Simulation summary

At the r2SCAN + one-dimensional multiphonon theory with HSE06 coupling level, a tantalum interstitial in GaN (μ_tot(q = +4) = 1 μB, μ_tot(q = +3) = 0 μB, q = +4 in a metastable atomic configuration) (remark: the same atoms are lower as another defect; an unsure charge correction; other routes probably dominate; the repulsion is overstated; such values missed their lab check badly, and real capture can be far faster) shows a direct multiphonon capture cross-section at 300 K (hole capture at charge +3) of 2.1e-24 cm².
At the DD-r2SCAN + one-dimensional multiphonon theory with HSE06 coupling level, a carbon-on-silicon antisite adjacent to chlorine incorporated on the carbon sublattice in 4H-SiC (C_h–Si_k site pair, total magnetization 1 μ_B (q = 0) and 0 μ_B (q = -1)) (remark: the same atoms are lower as another defect; depends on the cell's size; such values missed their lab check badly, and real capture can be far faster) shows a direct multiphonon capture cross-section at 300 K (electron capture at charge 0) of 3.3e-14 cm².